Simulation summary

With r2SCAN+rVV10, we obtain for tetragonal (P42/nmc) Hf0.5Zr0.5O2 with Y on 3.12% of the cation sites and H on 1.56% of the anion sites (stress-free, one quasi-random Zr16Hf15YO63H cell) a mean interatomic distance from H to its bonded neighbors of 2.152 Å.